{"compound": "HgInGaTe4", "space_group": "I-4", "method": "r²SCAN+rVV10", "bulk modulus [GPa]": 32}
{"compound": "Ra1 Sr1 Te2", "space_group": "R-3m, #166", "method": "r²SCAN+rVV10", "ΔE(VB1–VB2) [eV]": 0.00}
{"compound": "Ba5As2", "space_group": "C2/c", "method": "r²SCAN+rVV10", "average atomic basin volume of barium from Bader analysis [Å³]": 40.6, "average atomic basin volume of arsenic from Bader analysis [Å³]": 45.4}
{"compound": "Li4Nb3V3Sb2O16", "space_group": "Cm", "method": "r²SCAN+U", "electron occupation of the 4d subshell per niobium atom": 2.7, "occupied Nb 4d band centre relative to the VBM [eV]": -5.49, "electron occupation of the 3d subshell per vanadium atom": 3.2, "occupied V 3d band centre relative to the VBM [eV]": -2.36, "electron occupation of the 5s subshell per antimony atom": 1.6, "occupied Sb 5s band centre relative to the VBM [eV]": -7.18}
{"compound": "La3Sn4Bi", "space_group": "I4/mcm", "method": "r2SCAN", "imaginary part of the interband dielectric function at 3 eV": 17, "imaginary part of the interband dielectric function at 5 eV": 8.0}
{"compound": "Eu1 In1 N1", "space_group": "P4/nmm, #129", "method": "r2SCAN", "plasma frequency ω_p [eV]": 4.35, "Fermi velocity v_F (rms) [×10⁵ m/s]": 4.35, "λ × ρ_0 [×10⁻¹⁶ Ω m²]": 18.0, "lowest plasma frequency ω_p [eV]": 2.01, "largest principal plasma frequency [eV]": 5.14, "electrical resistivity times electron mean free path (ρ·λ) for transport along the best axis [×10⁻¹⁶ Ω m²]": 13.9}
{"compound": "Ce2 Cs1 Cu1 S4", "space_group": "Cmcm, #63", "method": "r²SCAN+rVV10", "average atomic basin volume of cesium from Bader analysis [Å³]": 34.3, "average atomic basin volume of cerium from Bader analysis [Å³]": 20.6, "average atomic basin volume of copper from Bader analysis [Å³]": 14.0, "average atomic basin volume of sulfur from Bader analysis [Å³]": 30.0}
{"compound": "Cr1 Li2 O8 P2", "space_group": "Cc, #9", "method": "r²SCAN+U", "average volume per atom [Å^3/atom]": 12.0}
{"compound": "Cd1 Se1", "space_group": "Pm-3n, #223", "experimental value": "Cd1 Se1 (P63mc): hole mass 0.6 m_e", "method": "r²SCAN+rVV10", "density-of-states mass of conduction electrons [m_e]": 0.13, "effective conduction band density of states (300 K) [cm⁻³]": 1.1e+18, "ΔE to next CB [eV]": 1.91, "hole mass [m_e]": 0.62, "density-of-states mass m_d* for holes [m_e]": 2.4, "valence band effective density of states N_v at room temperature [cm⁻³]": 9.6e+19}
{"compound": "Cu3Zn4", "space_group": "P63/m", "method": "r2SCAN", "reflectance trough wavelength [nm]": 490, "reflectance at the dip [%]": 31}
{"compound": "Co3 Pd1", "space_group": "I4/mmm, #139", "method": "r2SCAN", "average atomic basin volume of cobalt from Bader analysis [Å³]": 11.0, "average atomic basin volume of palladium from Bader analysis [Å³]": 15.2}
{"compound": "Lu2 Ni1 O6 Ti1", "space_group": "R-3, #148", "method": "r²SCAN+U", "highest spin moment in any atom-centred sphere [μ_B]": 1.70}